Computed values

Crystal & System & Theory & Remark & Result \\
\hline
*RuF₃ → *RuF₂ + *F over Ru(0001) & - & r2SCAN+rVV10//rev-vdW-DF2 & the same calculation in rev-vdW-DF2 missed its lab check & activation energy from the adsorbed reactant 0.49 eV \\
elementary step MoO$_{2}$F$_{2}$* → MoO$_{2}$F* + F* on H-covered Mo(110) with 10.7 preadsorbed H atoms per nm² & surface cell area 1.12 nm² & r2SCAN+rVV10//rev-vdW-DF2 & the same calculation in rev-vdW-DF2 missed its lab check on clean surfaces' barriers & activation energy from the adsorbed reactant 0.35 eV; transition-state energy relative to the gas-phase reactant -3.68 eV; change in apparent activation energy relative to the clean surface, both measured from the gas phase 0.43 eV \\
the reaction CH3CH2CH2CH2* → CH3CH2CH2CH* + H* on N/Ti-terminated TiN(100) & - & r2SCAN+rVV10//rev-vdW-DF2 & the same calculation in rev-vdW-DF2 missed its lab check & activation energy from the adsorbed reactant 2.17 eV \\
reaction Rh(cyclo[CH2CHCHCHCHCH])(EtCp)* → Rh(EtCp)* + cyclo[CH2CHCHCHCHCH]* on Rh(211) & - & rev-vdW-DF2 & this method missed its lab check; a bond is so stretched that an adsorbate may be little more than its pieces & activation energy from the adsorbed reactant 0.29 eV \\
elementary step CO$_{2}$* → CO* + O* on C-covered Ir(111) with 3.9 preadsorbed C atoms per nm² & surface cell area 1.03 nm² & RPBE//rev-vdW-DF2 & the search may have missed a lower arrangement of the layer; the reactant is unbound in this method, so this means little & activation energy from the adsorbed reactant 1.48 eV \\
the reaction cyclo[CH(SiCl3)CHCHCHCH]* → cyclo[CH(SiCl2)CHCHCHCH]* + Cl* on Si-terminated C49-TiSi2(021) (axes a < c < b) & - & RPBE//rev-vdW-DF2 & DFT didn't follow the whole path; the reactant is unbound in this method, so this means little & activation energy from the adsorbed reactant 1.30 eV \\
splitting of CHNH$_{2}$* into NH$_{2}$* and CH* on the CoSi$_{2}$(111) surface with silicon as the outermost layer & - & r2SCAN+rVV10//rev-vdW-DF2 & the same calculation in rev-vdW-DF2 missed its lab check & activation energy from the adsorbed reactant 0.87 eV \\
the reaction SiN* → N* + Si* on Si-terminated tetragonal MoSi2(112) & - & RPBE//rev-vdW-DF2 & the surface itself rearranges; the saddle has no imaginary mode on a rigid slab & activation energy from the adsorbed reactant 0.52 eV \\